First-principles data

When Mn<sub>3</sub>Cu<sub>2</sub>Ca<sub>3</sub>O<sub>12</sub> (space group P1, No. 1) is calculated with r²SCAN+U, the enthalpy of formation is -2.04 eV per atom.

We ran DFT-r2SCAN on SnCuMg (space group F-43m, No. 216) and found that its calculated energy band gap is 0.00 eV.

When Ti<sub>2</sub>AlRb<sub>2</sub>BO<sub>8</sub> (space group P3, No. 143) is calculated with DFT-r2SCAN, the ρ is 3.25 g/cm^3, the signed distance to the hull of all other phases (positive above) is 45 meV/atom and the cohesive energy is 6.02 eV per atom.

We ran DFT-HSE06 on KMgAs (space group P4/nmm) and found that its calculated smallest valence-to-conduction band separation at the same k-point is 1.96 eV, its ρ is 2.85 g/cm^3 and its signed distance to the hull of all other phases (positive above) is -120 meV/atom.